Simulation summary

a free-standing (011) film of 8 cation layers cut from polar orthorhombic (Pca21) Hf0.5Zr0.5O2, polar axis c, Hf and Zr in alternate planes, 1×2 cell, with 1 × (OH⁻ added on the positive face and H⁺ added on the negative face) per 75 Å² cell by one-shot HSE06 on r2SCAN+rVV10 orbitals and geometries (remark: not checked against measurements) → ΔE_bulk of the parent phase relative to the m-phase (P21/c) 66.1 meV per cation
free-standing (111) slab of polar orthorhombic (Pca21) HfO₂ with 2 cation layers, polar axis [001], H₂O-covered surfaces (4 H₂O/45 Å² each) by PBEsol on r2SCAN+rVV10 geometries (remark: not checked against measurements) → ΔE_bulk of the parent phase relative to the m-phase (P21/c) 60.0 meV per cation
antipolar Pbca ZrO₂ (100) slab in vacuum (3 cation layers), indexing cell: 10.1 × 5.3 × 5.1 Å, adsorbates: none by r2SCAN+rVV10 (remark: not checked against measurements) → ΔE_bulk of the parent phase relative to the m-phase (P21/c) 21.0 meV per cation